When the H_i defect in ordered In0.25Al0.75P in #215 (an ordered alloy) is calculated with DD-RSH-CAM (remark: a lower state may be missing; this method missed its lab check), the transition level above valence band (+1/-1) is 1.44 eV and the transition level below conduction band (+1/-1) is 1.11 eV.
When the Au_Mg defect in B1 magnesium oxide (net spin 2 μB at charge +1 and 1 μB at charge 0) is calculated with DD-r²SCAN (remark: the spin is unsure), the transition level above valence band (+1/0) is 3.42 eV and the transition level below conduction band (+1/0) is 5.20 eV.
We ran r²SCAN with HSE06 band edges on the Si_i defect in ordered Ga0.875Al0.125As in #216 (an ordered alloy) (remark: a lower state may be missing; spin-orbit coupling matters here, and is left out) and found that its transition level above valence band (+2/0) is 0.83 eV and its transition level below conduction band (+2/0) is 0.66 eV.
We ran r2SCAN on S_O–Sn_Si in α-quartz silica in #154 (net spin 1 μB at charge +3 and 0 μB at charge +2, in a metastable form at charge +3) (remark: it has rearranged away from the named sites; one charge is never the lowest (negative U); an unsure charge correction; one charge would lose its carrier to a band; this method missed its lab check) and found that its transition level above valence band (+3/+2) is -0.58 eV and its transition level below conduction band (+3/+2) is 7.19 eV.
We ran HSE06 on Cl_C–P_C in 4H-silicon carbide (in its lowest form at each charge) (remark: the pair may not be bound; its two charges lie on unlike sites or axes; not checked against measurements) and found that its transition level above valence band (+1/0) is 2.45 eV, its pressure coefficient of the transition level's height above the valence band (+1/0) is 6 meV/GPa and its pressure coefficient of the transition level's depth below the conduction band (+1/0) is -4 meV/GPa.
We ran r²SCAN with HSE06 band edges on the C_Zn defect in ordered Mg0.25Zn0.75Se in #215 (an ordered alloy) (remark: the host's gap may be too narrow) and found that its transition level above valence band (+2/+1) is 0.82 eV, its transition level below conduction band (+2/+1) is 1.82 eV, its transition level above valence band (+1/0) is 1.38 eV, its transition level below conduction band (+1/0) is 1.26 eV, its transition level above valence band (0/-1) is 1.88 eV and its transition level below conduction band (0/-1) is 0.76 eV.
We ran r²SCAN with HSE06 band edges on Nb on Ga's site in luzonite Ga3AlAs4 in P-43m (an ordered alloy) (remark: less sure for a partly filled d or f shell; a charge may not be stable) and found that its transition level above valence band (+2/+1) is 0.03 eV and its transition level below conduction band (+2/+1) is 1.65 eV.
We ran HISS on N_O–Ta_Hf in baddeleyite-type hafnium oxide (on the O site with 4 Hf neighbours at a mean 2.20 Å, net spin 0 μB at charge 0 and 1 μB at charge -1) (remark: this method missed its lab check) and found that its transition level above valence band (0/-1) is 5.60 eV and its transition level below conduction band (0/-1) is 0.97 eV.